First-principles data

Sn3Sb (space group Pmmm) / LDA / B0: 59 GPa
Hf3Si3N8 (space group R3) / PET-OMAD-S (machine-learned potential) / B0: 153 GPa
MgZn2SeTe2 (space group Cm) / MACE-MPA-0 (machine-learned potential) / B0: 43 GPa
B2 TiFe / GGA-PBEsol / B0: 211 GPa
gold (Au) / EAM (force field) / B0: 167 GPa [measured: bulk modulus 171.7 GPa (cubic, 298 K, adiabatic)]
Mo2RuN3 (space group Cmc21) / MACE-MPA-0 (machine-learned potential) / B0: 342 GPa
LaCdGe (space group P-6m2) / PET-OMat-S (machine-learned potential) / B0: 57 GPa
K2NiF4-type barium orthoplumbate / CHGNet 0.3.0 (machine-learned potential) / B0: 85 GPa
TaNb3C4 (space group Pm-3m) / GGA-PBEsol / B0: 329 GPa
ordered GaSe0.5S0.5 (space group P-3m1) / LDA / B0: 35 GPa
In4TeSe2S (space group R3m) / LDA / B0: 34 GPa
rock-salt aluminum arsenide (space group Fm-3m) / GFN1-xTB (tight binding) / B0: 91 GPa [measured: AlAs (zincblende, F-43m): bulk modulus 74 GPa]
Ga3AlN2P2 (space group P3m1) / PET-OMat-S (machine-learned potential) / B0: 105 GPa
sodium niobate (NaNbO3) (space group R3c) / GGA-PBEsol / B0: 118 GPa [measured: NaNbO3 (Pbcm): bulk modulus 157.5 GPa (298 K)]
rock-salt SrO (space group Fm-3m) / PBE+D3 / B0: 89 GPa [measured: bulk modulus 88 GPa (rocksalt, adiabatic)]
CaHf2W2S6 (space group P4/mmm) / PET-OMAD-S (machine-learned potential) / B0: 99 GPa
ordered Sr0.5Ba0.5Mg2Sb2 (space group P2/m) / PET-OMat-S (machine-learned potential) / B0: 37 GPa
Ta3Cr3C4 (space group P3m1) / MACE-MPA-0 (machine-learned potential) / B0: 249 GPa
ordered Cd0.2Zn0.8S (space group I-4m2) / GGA-PBE / B0: 66 GPa
AgO4I (space group I-42m) / PBE+D3(BJ) (remark: doubtful) / B0: 34 GPa
ordered SrMnSi0.5Ge0.5 (space group Pmm2) / PET-OMat-S (machine-learned potential) / B0: 37 GPa
Al2NP (space group P3m1) / PET-OMAD-S (machine-learned potential) / B0: 109 GPa
ordered In0.5Al0.5As0.75Sb0.25 (space group R3m) / SevenNet-0 (machine-learned potential) / B0: 51 GPa
2H-indium arsenide / LDA / B0: 59 GPa [measured: InAs (cubic, F-43m): bulk modulus 58 GPa]